Computed values

At the r2SCAN+U level, RaMn(SO₄)₂ [C2/m, monoclinic] shows an electrons per atom (filled shells, Mn 3d) of 5.1, a band centre from the valence band top (filled shells, Mn 3d) of -1.76 eV, an electrons per atom (filled shells, S 3p) of 1.2, a band centre from the valence band top (filled shells, S 3p) of -7.11 eV, an electrons per atom (filled shells, O 2p) of 5.0 and a band centre from the valence band top (filled shells, O 2p) of -3.89 eV.
According to r2SCAN meta-GGA, MgIr₃In₂ [P4/mmm, tetragonal] has a plasma frequency of 5.41 eV, a rms Fermi velocity of 9.33 ×10⁵ m/s, a resistivity times mean free path of 16.4 ×10⁻¹⁶ Ω m², a lowest plasma frequency of 4.93 eV, a highest plasma frequency of 5.63 eV and a resistivity times mean free path along best axis of 14.9 ×10⁻¹⁶ Ω m².
According to r2SCAN meta-GGA, Ti₂Mo₄Sn₃C₃ [C2/c, monoclinic] has a mean Bader basin volume (Ti) of 9.6 Å³, a mean Bader basin volume (Mo) of 14.3 Å³, a mean Bader basin volume (Sn) of 22.8 Å³ and a mean Bader basin volume (C) of 10.8 Å³.
At the r2SCAN meta-GGA level, Pd₆Cu₅Se [Immm, orthorhombic] shows an electrons per atom (filled shells, Pd 4d) of 9.4, a band centre from the Fermi level (filled shells, Pd 4d) of -2.90 eV, an electrons per atom (filled shells, Cu 3d) of 9.8, a band centre from the Fermi level (filled shells, Cu 3d) of -2.18 eV, an electrons per atom (filled shells, Se 4p) of 4.2 and a band centre from the Fermi level (filled shells, Se 4p) of -5.74 eV.
At the r2SCAN meta-GGA level, Ni₈Rh₂Zn [C2/m, monoclinic] shows a nearest neighbours (Ni–Ni) of 2.44 Å, a nearest neighbours (Ni–Rh) of 2.48 Å and a nearest neighbours (Ni–Zn) of 2.50 Å.
According to r2SCAN+rVV10, CaPaUS₆ [P3̄1c, trigonal] has a quadrupole coupling size (S) of 1.10 MHz and a highest NQR line (S) of 0.598 MHz.
According to r2SCAN+U, Co3Fe(PO4)4 [Pm] has a shear modulus of 54.9 GPa, a Young's modulus of 127 GPa, a Poisson ratio of 0.16, a density of 3.77 g/cm³, a hydrostatic bulk modulus of 59.9 GPa and a universal anisotropy index of 0.34.
According to r2SCAN+U, NaUBr₆ [C2, monoclinic] has a net magnetic moment of 0.0 μB/atom.